Q: What does r²SCAN molecular dynamics give for the recoil ejection of SiH from the surface of Si(111), with one H on each top Si atom, then modified (added H: 1.7 per nm²) (recoil: 9.896 eV to whole SiH, direction: outward normal, Si-Si bonds to surface: 3, depth of group's Si below highest atom: 1.50 Å, cell: 1.15 nm², temperature: 0 K, one trajectory)?
A: The magnetization integrated over the atomic spheres of the SiH at 97.69 fs is 0.26 Bohr magnetons.